According to LAK on r²SCAN geometries, an O atom (bonded to 3 Ga; 2.77 Å from the defect) at an O vacancy holding one H (charge +1; as H on metal; the missing O was bonded to 1 In, 1 Ga and 2 Zn; nearest metals Ga at 1.9 Å, Zn at 2.4 Å, Zn at 2.5 Å, In at 2.8 Å and Ga at 3.3 Å) in a-InGaZnO<sub>4</sub> cooled at a rate of 270 × 10¹² K/s (remark: such values missed their lab check; a learned potential made the glass) has an oxygen-17 quadrupolar coupling C_Q of 4.64 MHz.
At the rev-vdW-DF2 level, the band of the bend of OH bonded to Si (one mode per cell) at the reacting site after the step O-H* + RuCp2 → O-Ru(C5H5)* + CpH on hydroxylated α-cristobalite SiO<sub>2</sub>(101) (single silanols, 4.9 OH/nm²) (1.6 nm² surface cell) (remark: such values missed their lab check in r2SCAN+rVV10; the product may have lower forms) shows a wave number (harmonic) of 1036 cm^-1.
According to r²SCAN on HSE06 geometries, the point defect B<sub>i</sub> in m-HfO<sub>2</sub> (charge +2, spin 1/2, about C1 symmetry, nucleus: O with 1 B at 1.44 Å and 3 Hf at 2.15 to 2.26 Å, 1.44 Å from the atom with the most spin) (remark: this charge is never the stable one) has an e²qQ/h for ¹⁷O of -2.92 MHz and a Voronoi spin population of the atom of 0.065 electrons.